{"compound": "Al(C2H5)2 adsorbed on CoAl(110) exposing both Al and Co atoms", "method": "rev-vdW-DF2", "shortest bond from adsorbate Al to surface Co [Å]": 2.31, "shortest bond from adsorbate Al to surface Al [Å]": 2.80, "shortest bond from adsorbate C to surface Co [Å]": 2.19, "longest Al-C bond length within the adsorbate [Å]": 2.22, "longest C-C bond length within the adsorbate [Å]": 1.54}